Within r²SCAN+rVV10, the band of the O-H stretch of weakly hydrogen-bonded OH bonded to Si (one mode per cell) at the reacting site before the step O-Ru(C5H5)* + H2O + H2O → O-Ru(OH)* + CpH + H2O (earlier: RuCp2 binds at O-H and loses Cp as CpH) on (101) surface of α-cristobalite SiO2 with 4.9 Q³ silanols/nm² (in-plane cell area of 1.6 nm²) (remark: not checked against measurements) is found to have an infrared intensity (per cell, field normal to the surface) of 11 km/mol.